Simulation summary

## *CH2CO → *CH2C + *O over Pt(111)
r²SCAN+rVV10//rev-vdW-DF2 results
remark: the same calculation in rev-vdW-DF2 missed its lab check
activation barrier relative to the adsorbed reactant: 2.13 eV
apparent activation barrier, referenced to the gas-phase reactant: 0.02 eV

## pristine (100) surface of TiN, reaction [C5HF6O2]* + Ru(EtCp)2 → EtCp* + [C5HF6O2]Ru(EtCp)* (Ru(EtCp)2 = bis(ethylcyclopentadienyl)ruthenium) at a full inhibitor layer of hexafluoroacetylacetone (enol) (bound by Hhfac → C5HO2F6* + ½ H2; 2.8 per nm²), surface cell area 1.78 nm², p = 10 Pa
transition-state theory on r²SCAN+rVV10 results
remark: not checked against measurements; from a constrained structure, not a true saddle; its electronic state is in doubt; the final products' energy is unknown; with estimated vibrations
log10 of the site-normalised net rate (s⁻¹) at 150 °C, parallel reactions not considered: -93.0
log10 of the site-normalised net rate (s⁻¹) at 250 °C, parallel reactions not considered: -75.4
log10 of the site-normalised net rate (s⁻¹) at 350 °C, parallel reactions not considered: -63.4

## the Σ19 (331)[1-10] symmetric tilt grain boundary in rock-salt MgO
DFT (r2SCAN) results
remark: not checked against measurements
E_GB: 2.281 J/m^2
boundary excess volume V_xs per unit area: 0.46 Å

## the reaction NH3* + O* → NH2* + OH* on Al-terminated Al3Ti(110)
optB88-vdW//rev-vdW-DF2 results
remark: not checked against measurements
ΔE_rxn (species adsorbed separately): 0.38 eV

## reactant complex of the gas-phase ligand exchange Rh(C2H4)2Cp + AlH3 → RhH(C2H4)2 + AlH2Cp, singlet spin state
ωB97X-D3(BJ) results
Rh-C bond length (bond that breaks during the reaction): 2.19 Å
Mayer bond order of the reaction's scissile Rh–C bond: 2.09
Al-H bond length (bond that breaks during the reaction): 1.61 Å
Mayer bond order of the reaction's scissile Al–H bond: 0.93
d(Rh–H) for the bond formed by the reaction: 3.41 Å
Mayer bond order of the new Rh–H bond made by the reaction: 0.02

## aqueous cleavage of the Si-Sb bond of SiH2(OH)-SbH2 (a cluster model of antimony-doped silicon) by water, direct reaction in pure water with 3 more waters included explicitly, no intermediate adduct
ωB97M-V/C-PCM//B3LYP-D4 results
remark: this method missed its lab check
ΔG(separated reactants → reactant complex) at 25 °C: 19.8 kJ mol⁻¹
free energy of activation for the first step (Si–O bond formation with Si–Sb bond scission and H transfer) measured from the separated reactants at 25 °C: 59.2 kJ mol⁻¹
intermediate free energy referenced to the free reactants (bond broken, entering group bonded to the centre, 25 °C): 39.7 kJ mol⁻¹
Gibbs free energy change from the isolated reactants to the second transition state (hydrogen transfer) at 25 °C: 36.8 kJ mol⁻¹
ΔG_PC relative to isolated reactants (T = 25 °C): -55.6 kJ mol⁻¹

## otherwise hydrogen-terminated Si(001) 2x1 surface with non-rebonded SB-type steps, reaction CH3* + H* → CH4(g) (recombinative desorption) at two neighbouring atoms of a step's edge (Si-CH3 and Si-H), periodic surface cell, 4.73 nm²
transition-state theory on HSE06-D3(BJ)//r²SCAN+rVV10 with a CCSD(T) cluster correction results
remark: r2SCAN+rVV10 missed its lab check on barriers; a spin crossing wasn't calculated; a state with two lone dangling bonds may have a lower, spin-polarized form
lg(k/s⁻¹) at 400 °C: -10.9
lg(k/s⁻¹) at 600 °C: -5.4
lg(k/s⁻¹) at 800 °C: -2.0
lg(k/s⁻¹) at 1000 °C: 0.4

## bare α-Al2O3(0001), Cl atom (bonded to Ta; Cl-Ta 2.36 Å) of intact adsorbed TaCl5, coverage 0.73 per nm²
HSE06 ΔSCF on r²SCAN+rVV10 geometries results
remark: its lab check passed, but had no case like this
Cl 2p3/2 BE (vs. E_vac of the adsorbate-free surface, one-point calibration to experiment): 203.44 eV

## the aqueous equilibrium [Pb(H2O)6]²⁺ + HPO4²⁻ ⇌ [Pb(HPO4)(H2O)3] + 3 H2O, ligand, in any protonation state: phosphate
PBE0-D3(BJ)/SMD//B3LYP-D4 with 12 explicit outer waters results
remark: the same calculation in ωB97M-V/SMD missed its lab check; the method's mean absolute error on like measurements is 2.2 log units
base-10 logarithm of the binding constant K at 25 °C: 6.5

## reaction GeFCl3(g) + e⁻ → GeCl3⁺(g) + F(g) + 2e⁻
CCSD(T)//ωB97X-D3(BJ) results
remark: not checked against measurements
thermochemical threshold E_th(0 K): 13.65 eV

## amorphous SiO2 surface with 1.4 free OH/nm², etch step (*O)3SiF + HF(g) → (*O)2SiF2 + *OH (HF breaking the Si-O back bond), at the Si atom initially bonded to one F (1.58 Å) and three O (1.62, 1.64, 1.66 Å), 1.66 Å bond cleaved, 1.45 nm² surface cell
transition-state theory on HSE06-D3(BJ)//r²SCAN+rVV10 results
remark: r2SCAN+rVV10 missed its lab check on barriers; one patch of a glass that a learned potential made; one site of one small amorphous model; the surface is metastable, as it has a lower form
base-10 logarithm of the reaction rate in s⁻¹ per unoccupied site, starting from the gaseous reactant at 1 Torr and 25 °C: -5.1
base-10 logarithm of the reaction rate in s⁻¹ per unoccupied site, starting from the gaseous reactant at 1 Torr and 250 °C: -1.9
base-10 logarithm of the reaction rate in s⁻¹ per unoccupied site, starting from the gaseous reactant at 1 Torr and 600 °C: -0.1
log10 of the rate constant in s⁻¹ for reaction from the adsorbed state at 25 °C: -1.5
log10 of the rate constant in s⁻¹ for reaction from the adsorbed state at 250 °C: 4.3
log10 of the rate constant in s⁻¹ for reaction from the adsorbed state at 600 °C: 7.3

## native oxide of Co metal (wurtzite CoO(0001) model, 5.7 bridging OH groups per nm²), H2O adsorbed on a full inhibitor layer of aniline (bound by aniline + OH* → C6H6N* + H2O; 3.6 per nm²), surface cell area 1.40 nm², p = 10 Pa
transition-state theory on r²SCAN+rVV10 results
remark: this method missed its lab check on layers' densities and losses; includes a rearrangement of the surface
log10(equilibrium coverage) of the molecularly adsorbed species at 250 °C, as a fraction of sites and with reactions neglected: -4.3

## gaseous MoO2Br, name: bromodioxomolybdenum
ωB97X-D3(BJ) results
q_Hirshfeld(Mo): 0.83 e
Hirshfeld charge on each O atom: -0.33 e
q_Hirshfeld(Br): -0.16 e
Hirshfeld spin population on the Mo atom: 0.92
Hirshfeld spin population on each O atom: 0.03
Hirshfeld spin population on the Br atom: 0.01

## (2×2)-O_hcp/Ru(0001) at θ_O = 0.25, surface Ru atom (bonded to 9 Ru, and to F of the adsorbate; 1.2 Å below the adsorbate-free surface's top heavy atom) beside intact adsorbed BF3, coverage 0.99 × 10¹⁴ cm⁻²
RPBE ΔSCF on r²SCAN+rVV10 geometries results
remark: its lab check passed, but had no case like this
binding energy E_b of the ruthenium 3d5/2 level with respect to the Fermi energy after calibration to one experimental line: 279.68 eV
Ru 3d5/2 BE shift from the substrate signal: -0.32 eV

## gaseous CNMe⁻, doublet, in loosely held pieces, anion of: methyl isocyanide
ωB97X-D3(BJ) results
remark: the ion is at best metastable
ZPVE: 0.988 eV
lowest harmonic wavenumber ν̃_min: 65 cm-1
harmonic wavenumber of the highest-frequency mode: 3269 cm-1

## amorphous indium-gallium oxide (1:5 In:Ga), O atom (bonded to 4 Ga; 2.54 Å from the defect) at interstitial H (charge +1; as a hydroxyl; nearest metals Ga at 2.4 Å, Ga at 2.5 Å, In at 2.5 Å, Ga at 2.8 Å and Ga at 2.9 Å)
DFT (r2SCAN) results
remark: such values missed their lab check; a learned potential made the glass
¹⁷O NMR quadrupolar coupling parameter C_Q: 2.87 MHz
asymmetry parameter of the nuclear quadrupole interaction: 0.81

## H2O neutral loss (NbCl5(OH2)⁻ → NbCl5⁻, gas phase)
ωB97M-V//ωB97X-D3(BJ) results
remark: not checked against measurements
fragmentation energy at 0 K: 0.52 eV

## InGaZnO4 [P2/m], interstitial S, with its cations ordered, in the lowest form on its migration path
DFT (PBEsol) results
remark: a rival form or path lies close; not checked against measurements
trace of the relaxation volume tensor for q = +2, E_F at the VBM: 22.3 Å3
trace of the relaxation volume tensor for q = +2, E_F at the CBM: 28.9 Å3

## beta-Ga2O3, N_{i}, spin magnetic moments of 1 and 0 μB in charge states +4 and +3, respectively
DD-r²SCAN results
remark: the same atoms are lower as another defect; the host also self-traps holes; such barriers missed their lab check, and real ones can be far lower
classical h⁺ capture barrier (CCD curve crossing, q_initial = +3): 0.08 eV
activation barrier for capture of a hole at charge +3, Marcus model: 0.09 eV

## baddeleyite (ZrO2), Ag_{Zr}, using elemental reference phases for the atomic chemical potentials
hybrid DFT (HSE06) results
remark: a hybrid suits this metal reservoir poorly; not checked against measurements
formation energy E_f of the defect with charge -3 for a Fermi level at the top of the valence band: 19.70 eV

## gas-phase reaction Hf(OSiMe3)4 → Hf(OSiMe3)3 + OSiMe3
r²SCAN-D4//PBE0-D3(BJ) results
remark: not checked against measurements
ΔH_diss(298 K) of the bond: 558.8 kJ mol⁻¹

## amorphous SiO2 capacitor with TiN(001) electrodes and 1.7 excess O atoms per nm², Si atom (bonded to 2 O at 1.63 to 1.73 Å, 1 C at 1.74 Å and 1 N at 1.83 Å; bonded to the added C; 1.9 Å into the amorphous SiO2 from the electrode's outer plane) at C on O's site (2.7 Å into the amorphous SiO2 from the electrode's outer plane) in a stack
r²SCAN ΔSCF results
remark: atoms' shifts narrowly missed their lab check; one small model of the interface; atoms move off their sites; the frozen core made Si's shifts 12% too large in test molecules
Si 2p binding energy shift with respect to the same atom without the defect: -1.41 eV

## amorphous Ga-Zn oxide (Ga:Zn = 1:2), O atom (bonded to 1 Ga and 3 Zn; 3.79 Å from the defect) at interstitial H (charge -1; as H on metal; nearest metals Ga at 1.6 Å, Zn at 1.8 Å, Zn at 2.8 Å, Ga at 2.9 Å and Ga at 2.9 Å)
LAK on r²SCAN geometries results
remark: such values missed their lab check; a learned potential made the glass; usually not the lowest form at this charge
¹⁷O NMR quadrupolar coupling parameter C_Q: -2.21 MHz

## Ge(111), with one Br on each top Ge atom, etch step (*Ge)3GeBr + HBr(g) → (*Ge)2GeBr2 + *GeH (HBr breaking the Ge-Ge back bond), 1.25 nm² cell
r²SCAN+rVV10 results
zero-point energy correction to the barrier relative to the adsorbed reactant: -0.06 eV
ΔZPE (separated reactants → TS): -0.04 eV
ZPE(adsorbed reactant state) − ZPE(separated reactants): 0.02 eV
zero-point energy correction to the reaction energy relative to the separated reactants: 0.06 eV

## Ir(CH2CHCH2)2(CH2CCH2) adsorbed on Ir(211)
rev-vdW-DF2 results
shortest Ir-Ir bond length at the adsorbate/surface interface: 2.65 Å
d_min(C–Ir), adsorbate C to surface Ir: 2.09 Å
d_max(Ir-C) within the adsorbate: 2.22 Å
longest carbon-carbon bond length in the adsorbate: 1.49 Å

## bare Cu(111), surface Cu atom (bonded to 9 Cu, and to O of the adsorbate; level with the adsorbate-free surface's top heavy atom; one of 3 alike) beside intact adsorbed SO2, coverage 1.14 per nm²
r²SCAN ΔSCF on r²SCAN+rVV10 geometries results
binding energy E_b of the copper 2p3/2 level with respect to the Fermi energy after calibration to one experimental line: 932.49 eV
Cu 2p3/2 BE shift from the substrate signal: -0.32 eV
initial-state part of BE(Cu 2p3/2) − BE(substrate Cu 2p3/2): -0.34 eV
final-state (screening) contribution to the Cu 2p3/2 binding energy shift from the substrate line: 0.02 eV

## aqueous C2H10N2²⁺, singlet, protonated at amine N ×2; ligand, in any protonation state: ethylenediamine
B3LYP-D4/C-PCM with no outer waters results
maximum harmonic frequency ω_max: 3485 cm-1

## reaction Al(C2H5)3* + ScBr3* → Al(C2H5)3Br* + ScBr2* on the Al/Sc-terminated Al3Sc(111) surface
harmonic transition-state theory on optB88-vdW//rev-vdW-DF2 results
remark: the same calculation in rev-vdW-DF2 missed its lab check on barriers; the saddle is only one stage's, and another may be higher; DFT didn't follow the whole path
log10 of the forward rate constant in site⁻¹ s⁻¹ at 200 °C and unit coverages: -3.9
log10 of the forward rate constant in site⁻¹ s⁻¹ at 300 °C and unit coverages: -1.2
log10 of the forward rate constant in site⁻¹ s⁻¹ at 400 °C and unit coverages: 0.7
log10 of the site-normalized backward rate constant in s⁻¹ at unit coverages, 300 °C: 7.4

## gaseous CoCp(CO)(PH3), name: carbonyl(cyclopentadienyl)(phosphine)cobalt
B2GP-PLYP-D3(BJ)//ωB97X-D3(BJ) results
remark: not checked against measurements; the double hybrid and the other functionals disagree; an electronic state is unsure
IE_v: 7.64 eV

## polar orthorhombic (Pca21) ZrO2 with Ba on 6.25% of the cation sites and compensating vacancies on 3.12% of the O sites, (001) film at -2% biaxial strain, one quasi-random Zr30Ba2O62 cell, single domain, axis 1 the long one and 3 along the polarization as counted from fluorite
DFT (PBEsol) results
remark: not checked against measurements
stiffness matrix element C44: 80 GPa
stiffness matrix element C55: 80 GPa
stiffness matrix element C66: 109 GPa

## ZnO, Ag_{Zn}, charge 0, spin 1/2, about C3v symmetry, nucleus: Zn with 4 O at 1.95 to 1.98 Å, 3.23 Å from the atom with the most spin, mean of 3 alike
r²SCAN on HSE06 geometries results
remark: the isotropic part lacks core polarization
a_iso(⁶⁷Zn): -4.31 MHz
⁶⁷Zn dipolar hyperfine coupling T (A∥ = a_iso + 2T): 0.99 MHz

## gas-phase reaction [Sr(NMe2)2]2 → 2 Sr(NMe2)2
a collision-limit estimate on ωB97M(2)//PBE0-D3(BJ) results
remark: not checked against measurements
maximum possible log10 k∞ at 200 °C, k∞ in s⁻¹: -10.5
maximum possible log10 k∞ at 300 °C, k∞ in s⁻¹: -5.4
maximum possible log10 k∞ at 400 °C, k∞ in s⁻¹: -1.8